Computed values

DFT-r2SCAN run on Mg(N3)2 (I41/amd) finished: formation energy = 0.09 eV per atom
DFT-r2SCAN run on V4FeIrSi2 (Pm) finished: magnetic moment = 0.18 μB per atom
r²SCAN+U run on NbMoF6 (P4/mmm) (remark: the magnetic order is undecided) finished: largest atomic moment = 1.73 μB, magnetisation = 0.00 T, size of the spin polarisation at Fermi level = 0.0 %
DFT-PBE run on Li2CoSiO4 (Pmn2_1) finished: magnetic moment = 0.00 μB per atom